| compound | system | method | q_Hirshfeld(Y) [e] | Hirshfeld charge on each ethylmethylamido ligand [e] | q_Hirshfeld(OH) [e] | Hirshfeld spin on Y | Hirshfeld spin population on each ethylmethylamido ligand | Hirshfeld spin population of the OH ligand |
|---|---|---|---|---|---|---|---|---|
| gaseous Y(NEtMe)2(OH)⁻ | doublet, anion of: bis(ethylmethylamido)(hydroxo)yttrium | ωB97X-D3(BJ) | 0.22 | -0.43 | -0.36 | 0.86 | 0.07 | 0.01 |